First-principles data

RPBE//rev-vdW-DF2 predicts that N2H4* → NH2NH* + H* on Ir(111) precovered with 7.8 CO/nm² (1.03 nm² cell) (remark: the layer rearranges into a higher form than its reference, and a lower one may exist; any barrier to entering the layer is left out) has an Ea,app (from the gas-phase reactant) of 0.81 eV.
r²SCAN gives an O vacancy with added F near the interface of SiO2 on the polar faces of 4H-SiC (2.6 Å into the amorphous SiO2 from interface 1, the Si face, (0001), of 4H-SiC against SiO2) (remark: one site in one model; the passivant doesn't stay bonded at the defect; a nearby site is lower; a lower state of another sort isn't counted; the same calculation in HSE06 missed its lab check) a position of the +1/0 charge transition level relative to the valence-band maximum of 4H-SiC of 1.13 eV and a position of the 0/-1 charge transition level relative to the valence-band maximum of 4H-SiC of 2.05 eV.
LC-ωPBE-D3(BJ)/SMD//B3LYP-D4 predicts that aqueous germanium–germanium bond oxidation in the GeHF2–GeH3 cluster model of Ge with HO2⁻ as the oxidant (3 further explicit waters, etchant at 1 mol/L, an alternative to the lowest path found, multistep oxidation) (remark: this method missed its lab check; rough, as a constrained structure stands in for a saddle; ωB97M-V's barriers for Ge and SiGe are far above those from measured etch rates) has a Gibbs energy of activation at 25 °C taken as the largest increase from the reactants or any preceding minimum of 150.0 kJ/mol.
r2SCAN on r2SCAN+rVV10 geometries predicts that one N2 molecule in vitreous Ga2O3 (at one cell's lowest site, centred 2.19 Å from the nearest atom of the undisturbed glass, closest contact N to O 2.51 Å) (remark: not checked against measurements; a learned potential made the glass; bonds of the glass change) has a dissolution energy (referenced to the free gas, negative if favorable) of 1.33 eV.
PBEsol gives the band of the bend of OH bonded to Hf (one mode per cell) at the reacting site after the step O-H* + O-Hf(OH)3* → (O)2Hf(OH)2* + H2O (earlier: HfCl4 binds at O-H and loses Cl as HCl, then H2O replaces the grafted group's Cl with OH, releasing HCl (three times)) on hydroxylated α-Al2O3(0001), with 15.3 bridging OH per nm² (1.4 nm² cell) (remark: not checked against measurements; the product may have lower forms) a per-cell infrared absorption intensity for light polarized normal to the surface of 14 km/mol.
DD-PBE0 on HSE06 geometries predicts that Sn on Hf's site next to Y on Hf's site in monoclinic HfO2 in P21/c (charge 0, spin 1/2, about C1 symmetry) has a total spin population on the Hf atoms of -0.02 electrons, a total spin population on the O atoms of 1.02 electrons, a total spin population on the Sn atoms of -0.01 electrons and a total spin population on the Y atoms of 0.01 electrons.
r2SCAN ΔSCF on r2SCAN+rVV10 geometries gives a surface As atom (bonded to Ga and 2 In, and to Si of the adsorbate; 0.4 Å below the adsorbate-free surface's top heavy atom) beside reacted SiH2I2 (split into H2ISi (on As) and I (on In)) on bare In0.5Ga0.5As(110) (coverage 0.69 per nm²) (remark: its lab check passed, but had no case like this; the alloy is an ordered stand-in; its calibration, in a metal, may not carry over; other products may be lower) an As 3d5/2 binding energy (referenced to the vacuum level of the adsorbate-free surface, calibrated to one measured line) of 46.00 eV.
HISS + transition-state theory with a kT/h prefactor gives an O vacancy near the interface of amorphous Al2O3 on amorphous SiO2 (0.5 Å into the amorphous SiO2 from interface 1, total charge +2, reaction: H in the O vacancy + H on a nearby anion → the vacancy + H2) (remark: one path at one site in one model; an end point may not be fully relaxed; not checked against measurements) a log10(kf/s⁻¹) with zero-point energy correction at 125 °C of -4.8 and a log10(kf/s⁻¹) with zero-point energy correction at 400 °C of 2.7.
r2SCAN ΔSCF predicts that Ir_i in 4H-SiC (4H polytype, charge -1, atom: Si with 3 C at 1.84 to 2.03 Å and 1 Ir at 2.15 Å, 2.2 Å from the defect) (remark: such values missed their lab check; the frozen core may make Si's shifts 10 to 20% too large) has a Si 2p core-level shift relative to the same site in the perfect crystal of -0.98 eV, a Si 2p BE shift referenced to the mean over Si sites in the pristine host of -1.00 eV, an initial-state contribution to the Si 2p core-level shift relative to the same site in the perfect crystal of -0.60 eV and a screening contribution to the Si 2p binding-energy shift with respect to the corresponding site in the pristine crystal of -0.38 eV.
optB88-vdW//rev-vdW-DF2 predicts that the reaction Cu(Me-amd)* → Cu(CH3NC(CH3)NCH2)* + H* on Al-terminated θ-CuAl2(001) precovered with 16.4 H per nm² (1.46 nm² cell, Me-amd: N,N'-dimethylacetamidinate) (remark: the same calculation in rev-vdW-DF2 missed its lab check on clean surfaces' barriers; the surface itself rearranges; the layer rearranges into a higher form than its reference, and a lower one may exist; an adsorbed state may be short-lived; it may split as it lands; the barrier may be too high, as the path starts above the reactants' lowest state; the search may have missed a lower arrangement of the layer; may include a further rebuilding of the surface) has a barrier height from the adsorbed reactant to the transition state of 1.26 eV.
DD-PBE0 on HSE06 geometries predicts that the V_Ge–C_Ge pair in diamond-cubic Ge in Fd-3m, no. 227 (at the measured lattice, charge -2, spin 1, about Cs symmetry, nucleus: Ge with 1 C at 1.99 Å and 3 Ge at 2.48 to 2.51 Å, 1.99 Å from the atom with the most spin, mean of 3 alike) (remark: the isotropic part lacks core polarization) has an isotropic component of the germanium-73 hyperfine tensor of 3.87 MHz and a ⁷³Ge anisotropic hf coupling A_aniso (A∥ = A_iso + 2A_aniso) of -0.11 MHz.
r²SCAN predicts that an O atom (bonded to 2 In and 1 Zn; 3.39 Å from the defect) at two interstitial H from a split H2 (charge 0; as one H on metal and a hydroxyl; the metals nearest to either H are Zn at 1.7 Å, Zn at 1.8 Å, In at 2.7 Å, Zn at 2.7 Å and Zn at 2.7 Å) in amorphous In-Ga-Zn oxide (In:Ga:Zn = 5:1:6) (remark: not checked against measurements; a learned potential made the glass; with the core hole its sign may differ) has an initial-state O 1s core-level binding energy shift relative to the O average in the defect-free film of -0.32 eV and an initial-state oxygen 1s core-electron binding energy minus that of the same atom without the defect of 0.09 eV.
optB88-vdW//rev-vdW-DF2 gives PH3(ads) on NiAl(100) with Al termination (remark: the same calculation in rev-vdW-DF2 missed its lab check on binding energies) an adsorption Gibbs free energy ΔG_ads(T, p) at T = 200 °C and p = 10 Pa, harmonic approximation of 0.24 eV, an adsorption Gibbs free energy ΔG_ads(T, p) at T = 300 °C and p = 10 Pa, harmonic approximation of 0.45 eV and an adsorption Gibbs free energy ΔG_ads(T, p) at T = 400 °C and p = 10 Pa, harmonic approximation of 0.67 eV.
HSE06 predicts that a Si dangling bond (backed by two Si and one Ge, a centre of the Pb family) with added Cl near the interface of SiO2 on Si0.5Ge0.5(001) pseudomorphic to Si (0.9 Å into the Si0.5Ge0.5 from interface 1) (remark: one site in one model) has a total spin magnetisation in charge state 0 of 0.00 μ_B, a nearest-neighbor distance of the Cl atom, to Si, charge state 0 of 2.073 Å and an IAO atomic charge of Cl for the defect in charge state 0 of -0.27 e.
r²SCAN gives Zr on Nb's site in NbB2 in P6/mmm a net Bader charge of zirconium of 1.66 e, a magnetic moment on the Zr atom of 0 μ_B, a defect relaxation volume of 2.8 Å³, a nearest Zr–B separation of 2.46 Å and a nearest Zr–Nb separation of 3.11 Å.
r2SCAN+rVV10 gives a W atom (bonded to 5 Cl, and to O of the surface) of intact adsorbed WCl5 on (101) face of alpha-cristobalite SiO2 carrying 4.9 hydroxyls per square nanometre as single silanols (coverage 0.61 per nm²) a shortest W–Cl bond length of 2.24 Å, a longest W–Cl bond length of 2.35 Å, a W–O bond length to the surface of 2.24 Å and a Δz above the uppermost heavy atom of the adsorbate-free surface of 1.8 Å.
LAK on r2SCAN geometries gives a Ga atom (bonded to 4 O; 3.55 Å from the defect) (the higher in coupling of 2 such) at interstitial H (charge +1; as a hydroxyl; nearest metals Zn at 2.4 Å, Ga at 2.4 Å, Zn at 2.4 Å, Ga at 2.6 Å and Zn at 3.0 Å) in amorphous Ga-Zn mixed oxide with a molar Ga-to-Zn ratio of 1:1 (remark: such values missed their lab check; a learned potential made the glass) a ⁷¹Ga C_Q of 24.3 MHz.
r2SCAN on HSE06 geometries gives Os_Ga in wurtzite GaN (charge +3, spin 1, about C3v symmetry, nucleus: N with 1 Os at 1.86 Å and 3 Ga at 2.07 to 2.09 Å, 1.86 Å from the atom with the most spin, mean of 3 alike) (remark: in a test radical the isotropic part was over 25% off the all-electron value) an isotropic ¹⁴N hfcc of 3.43 MHz and a ¹⁴N anisotropic hyperfine constant b (A∥ = a + 2b) of -1.89 MHz.
r²SCAN predicts that a Ga atom (neighbours O at 1.82, 1.86 and 1.90 Å; H at 1.58 Å; nearest metal Ga at 2.96 Å; 1.58 Å from the defect) at an O vacancy holding one H (charge +1; as H on metal; the missing O was bonded to 1 Ga and 2 Zn; nearest metals Ga at 1.7 Å, Zn at 2.0 Å, Zn at 2.1 Å, Ga at 3.0 Å and Zn at 3.4 Å) in amorphous Ga-Zn mixed oxide with a molar Ga-to-Zn ratio of 1:2 (remark: not checked against measurements; a learned potential made the glass; without the cell's charged background, about 0.2 eV higher per unit of positive charge; with the core hole its sign may differ) has an initial-state Ga 1s core-level binding energy shift relative to the Ga average in the defect-free film of 0.62 eV and an initial-state gallium 1s core-electron binding energy minus that of the same atom without the defect of 0.71 eV.
DD-PBE0 on HSE06 geometries predicts that the N_O–Al_Ge pair in quartz-type GeO2 (charge 0, spin 1, about C1 symmetry, nucleus: N with 1 Ge at 1.88 Å and 1 Al at 1.97 Å, part of the defect and with the most spin) has an isotropic ¹⁴N hfcc of 26.7 MHz, a ¹⁴N anisotropic hyperfine constant b (A∥ = a + 2b) of -22.4 MHz, a ¹⁴N nuclear quadrupole coupling constant of -4.37 MHz and a Voronoi spin population of the atom of 1.862 electrons.
harmonic transition-state theory on r2SCAN+rVV10//rev-vdW-DF2 predicts that cleavage of fluorine from surface-bound SiF2I, with SiFI and F both staying adsorbed, on Mo5Si3(110) terminated by silicon (remark: the same calculation in rev-vdW-DF2 missed its lab check on barriers) has a log10 of the forward rate constant in s⁻¹ at 200 °C of 6.3, a log10 of the forward rate constant in s⁻¹ at 300 °C of 7.4, a log10 of the forward rate constant in s⁻¹ at 400 °C of 8.2 and a log10 kb (s⁻¹ per site, unit coverages) at 300 °C of 7.6.
r2SCAN+rVV10 predicts that the reaction Si-H + HCl → Si-Cl + H2 of one molecule with one Si-H bond in hydrogenated a-Si containing 10 atomic percent hydrogen (represented by H12Si108) (at one 1.5 Å bond picked as typical, with the attacked Si bonded to H at 1.50, Si at 2.38, Si at 2.39 and Si at 2.41 Å, and the leaving H to 1 Si, with the molecule beside it, before it reacts) (remark: a learned potential made the glass) has a QTAIM charge of the attacked Si center of 0.46 e, an atoms-in-molecules (AIM) net charge of the leaving hydrogen of -0.63 e, a QTAIM charge of the molecule's Cl atom of -0.42 e and a partial charge (Bader) on the transferred H of 0.32 e.
PBEsol on HSE06 geometries predicts that Ru_Zr in monoclinic ZrO2 in P21/c, no. 14 (charge -3, spin 1/2, about C1 symmetry, nucleus: Zr with 7 O at 2.12 to 2.30 Å and 1 Ru at 2.68 Å, 2.68 Å from the atom with the most spin) (remark: this charge is never the stable one) has a Voronoi spin population of the atom of -0.023 electrons.
RPBE on rescaled PBEsol geometries gives the step along [1-12] on the (110) surface of Rh in Fm-3m (unreconstructed, one layer high, from the vicinal (11 9 -1) surface with terraces 10.9 Å wide) (remark: the same calculation in r2SCAN+rVV10 missed its lab check) an energy to form one repeat length of step edge of 233 meV and a step line energy of 49.4 meV/Å.